Calculated properties

[PBEsol ΔSCF on HSE06 geometries] amorphous HfO2 film on amorphous InGaZn4O7, Hf atom (bonded to 5 O at 1.96 to 2.32 Å and 1 N at 2.31 Å; bonded to the added N; 0.5 Å into the amorphous HfO2 from the interface) at an O vacancy with added N (charge +2; spin moment 1 μB; 0.6 Å into the amorphous HfO2 from the interface) in a stack (remark: atoms' shifts narrowly missed their lab check; one small model of the interface; includes a wider rearrangement of the stack; the frozen core made Hf's shifts 21% too large in test molecules): Hf 4f binding-energy shift excluding final-state screening, vs. the same atom with no defect = -0.13 eV, final-state (screening) contribution to the Hf 4f binding energy shift relative to the same atom in the defect-free structure = -0.02 eV
[PBEsol ΔSCF on HSE06 geometries] amorphous HfO2 on amorphous InGa3Zn2O8, Hf atom (bonded to 8 O at 1.99 to 2.40 Å; 3.2 Å from the defect's centre; 2.9 Å into the amorphous HfO2 from the interface) at an O vacancy with added N (charge +4; spin moment 1 μB; 0.3 Å into the amorphous HfO2 from the interface) in a stack (remark: atoms' shifts narrowly missed their lab check; one small model of the interface; includes a wider rearrangement of the stack; atoms move off their sites; the frozen core made Hf's shifts 21% too large in test molecules): Hf 4f binding-energy shift excluding final-state screening, vs. the same atom with no defect = 0.35 eV, final-state (screening) contribution to the Hf 4f binding energy shift relative to the same atom in the defect-free structure = -0.06 eV